First-principles data

With hybrid DFT (HSE06), we obtain for a sheet of SnGeBi2Sb2Te8 (remark: doubtful) an electron affinity of 4.22 eV.

Calculations on the (11-20) surface plane of GeSi2C2Sn (space group P3m1, no. 156) (3.5 Å film) with PBE+D3(BJ) yield an electron affinity of 4.20 eV.

Calculations on the (100) surface of MgCd2S3 (space group Pmn21) (4.1 Å film) with DFT-PBEsol yield an electron affinity of 3.70 eV.

With DFT-PBE, we obtain for the (110) surface of Cs2Au2Br3Cl3 (space group Fmm2) (16.1 Å film) (remark: doubtful: the k-mesh, or the interpolation on it, may be too coarse) an electron affinity of 5.38 eV.

Calculations on a 2D form of rucklidgeite (Bi2PbTe4) (2 layers) with r2SCAN+rVV10 yield an electron affinity of 4.35 eV.

Calculations on the (100) surface plane of CoP2 (space group P2_1/c, no. 14) (10.1 Å film) with DFT (r2SCAN) yield an electron affinity of 5.18 eV.

Calculations on the As_P defect (site 2 of 3) in a sheet of SiP (1 in 18) with DFT-PBE (remark: doubtful) yield an electron affinity of 3.98 eV.

With DFT-PBEsol, we obtain for the (010) surface of TiSiN2O (space group Cc) (5.8 Å film) an electron affinity of 3.33 eV.